Computed values

the intermediate in the aqueous oxidation of the Si-H bond of Si(OH)-H on an edge of a ten-atom cage cut from silicon and capped with H, as on a (100) face (a cluster model of silicon) by ClO⁻, 3 further explicit waters, etchant at 1 mol/L, multistep oxidation; at this point: adduct by ωB97M-V/SMD//B3LYP-D4 → Wiberg bond index (WBI) for the Si-H bond to the departing group 0.89, IAO partial charge of the central Si 0.76 e, charge of the departing H atom in the intrinsic atomic orbital basis -0.17 e
intermediate in the aqueous cleavage of the Si-H bond of SiH2(OH)-H by HF2⁻, 3 further explicit waters, etchant at 1 mol/L, associative path; at this point: adduct by ωB97M-V/SMD//B3LYP-D4 → Wiberg bond index (WBI) for the Si-H bond to the departing group 0.90, IAO partial charge of the central Si 1.06 e, charge of the departing H atom in the intrinsic atomic orbital basis -0.22 e, bond order (Wiberg) of the new Si–F linkage 0.43